Calculations on rutile GeO2 (P42/mnm) with Zr/(Zr+Ge) = 6.25% (2.2×10²¹ cm⁻³) (periodically repeated neutral dopants, lattice constants fixed at the undoped r2SCAN values, no SOC) with LAK on r2SCAN geometries (remark: not checked against measurements) yield a band centre of the second-lowest Zr d impurity band in the conduction band above the VBM of 5.57 eV, a minimum energy of the second-lowest Zr d band within the conduction band, measured from the valence-band edge of 5.15 eV, a top of the second-lowest Zr d sub-band lying in the conduction band relative to the valence band maximum of 5.81 eV, a fractional occupation of the second-lowest Zr d level in the CB of 0.0 % and a Zr site projection of the second Zr d-derived level from the bottom of those in the conduction band of 67 %.